Computed values

We ran GFN1-xTB (tight binding) on HfSe<sub>8</sub>Ti<sub>2</sub>Zr in C222, No. 21 (biaxially strained by -2.25% in the (010) plane) and found that its volume is 24.4 Å³/atom.
When Ga<sub>3</sub>N<sub>2</sub>P<sub>2</sub>Sb in Pm, No. 6 (external pressure of 20 GPa) is calculated with SevenNet-l3i5 (machine-learned potential), the volume is 13.0 Å³/atom.